DFT results

Compound  System  Method  Remark  Log10 of the rate constant of crossing the barrier in s⁻¹ (from the adsorbed state, 25 °C)  Log10 of the rate constant of crossing the barrier in s⁻¹ (from the adsorbed state, 250 °C)  Log10 of the rate constant of crossing the barrier in s⁻¹ (from the adsorbed state, 600 °C)
silylated a-SiO2 (OSiMe3: 2.1 nm⁻², OH: 2.1 nm⁻²)  etch step (*O)3Si(OH) + HF(g) + NH3(g) → (*O)3SiF + H2O(g) + NH3(g) (HF replacing OH, with NH3 as the proton's relay), initial coordination shell of the reacting Si: 4 O at 1.60, 1.61, 1.62 and 1.65 Å, scissile bond 1.62 Å, supercell area 1.45 nm²  transition-state theory on r2SCAN+rVV10  this method missed its lab check on barriers; a proton is already shared or passed in the adsorbed state; one patch of a glass that a learned potential made; one site of one small amorphous model; the products lie above the transition state  -5.0  2.6  6.7